Simulation summary

Y2GeCl2 (R-3m, #166) by r2SCAN+rVV10 → magnetic moment 0.00 μB per atom
Si3BC3P (P3m1, #156) by r²SCAN → magnetic moment 0.00 μB per atom
Cs3C8 (R-3m, #166) by r2SCAN+rVV10 → magnetic moment 0.00 μB per atom
ZrPSe (I4/mmm) by r2SCAN+rVV10 → magnetic moment 0.00 μB per atom
MoW4C5 (C2, #5) by r²SCAN → magnetic moment 0.00 μB per atom
CoB (Cmcm) by r²SCAN → magnetic moment 0.00 μB per atom
Ag4BaS3 (R-3c, #167) by r2SCAN+rVV10 → magnetic moment 0.00 μB per atom
kotoite-type trimagnesium diborate by r²SCAN → magnetic moment 0.00 μB per atom